Calculated properties

thermal ALD of Rh on Rh(111) from [RhCl(PF3)2]2, then SiH4, doses: 10 Pa for 2 s then 100 Pa for 10 s, with 5 s purges | a mean-field microkinetic model on rev-vdW-DF2 (worse than guessing on published processes) (remark: this model missed its lab check; some by-products' volatility is assumed; by-products leave only because the model's crowding weakens their binding; self-limited growth, with solid Rh5Si3 favoured) | net Rh gain per ALD cycle at a substrate temperature of 100 °C: 26 atoms/nm²